rVV10 predicts that HgSe [Pnma, no. 62] has an enthalpy of formation of -0.1 eV/atom. Experiment gives HgSe (F-43m) a formation enthalpy of -43.3 kJ/mol.
SCAN predicts that Au2ZnSiTe4 [I-4] (remark: doubtful: it includes the strain energy of another functional's geometry) has an enthalpy of formation of -0.2 eV/atom.
DFT (PBEsol) predicts that LiAuMoO4 [I-4, no. 82] has an enthalpy of formation of -1.5 eV/atom.
hybrid DFT (HSE06) predicts that HfTiNiSi3 [Amm2, no. 38] has an enthalpy of formation of -0.5 eV/atom.
r2SCAN+rVV10 predicts that Ti2V3S4Se6 [P3m1] has an enthalpy of formation of -1.1 eV/atom.
hybrid DFT (HSE06) gives SrMg2ZnGa [I4mm, no. 107] (remark: doubtful: it includes the strain energy of another functional's geometry) an enthalpy of formation of -0.2 eV/atom.
OFR2 predicts that C15 NbCr2 [Fd-3m, no. 227] has an enthalpy of formation of 0.0 eV/atom. Experiment gives it a formation enthalpy of -20.9 kJ/mol.
DFT (r2SCAN) gives YIn2AlN4 [Pmm2, no. 25] an enthalpy of formation of -0.8 eV/atom.
MACE-MPA-0 (machine-learned potential) gives Sc3VN4 [Cmmm, no. 65] an enthalpy of formation of -1.7 eV/atom.
PET-OMAD-S (machine-learned potential) gives Ga6N3PAs2 [P31m, no. 157] an enthalpy of formation of -0.2 eV/atom.
DFT (PBEsol) predicts that MgLu2O4 [Cmce, no. 64] has an enthalpy of formation of -3.2 eV/atom.
SCAN gives Zr4Ti2O3 [C2/m, no. 12] (remark: doubtful: it includes the strain energy of another functional's geometry) an enthalpy of formation of -1.9 eV/atom.